DFT results

RPBE at r2SCAN's lattice run on diamond cubic Si in Fd-3m, (H_i–C_Si) defect complex, charge -1, C3v symmetry, local vibrational mode: the highest of 4, mainly a stretch of C-H (remark: rough, as the stretch pulls hard on its neighbours) finished: harmonic wavenumber (64-site cell, one k-point) = 2270 cm-1